Within r2SCAN+rVV10, Cs3In2Sb3 (Cmcm) is found to have an occupied Sb 5s band center relative to the valence band maximum of -8.85 eV, a Sb 5p electron count per atom (filled states) of 3.9 and an occupied Sb 5p band center relative to the valence band maximum of -1.94 eV.
orthorhombic AlKCs2Sb2 (Ibam, #72) was studied in r2SCAN+rVV10, where its occupied Sb 5s band center relative to the valence band maximum equals -8.19 eV, its Sb 5p electron count per atom (filled states) equals 4.3 and its occupied Sb 5p band center relative to the valence band maximum equals -1.23 eV.